| compound | space group | functional | result | experiment |
|---|---|---|---|---|
| NiPt | #12 | DFT-HSE06 | calculated band gap 0.00 eV | Pt0.5Ni0.5 (alloy, disordered fcc, Fm-3m): band gap 0 eV (a metal, no gap) |
| BaMoON2 | C2221 | DFT-r2SCAN | energy above hull 0.0 meV/atom; cohesive energy 5.48 eV/atom; density 6.41 g/cm³ | - |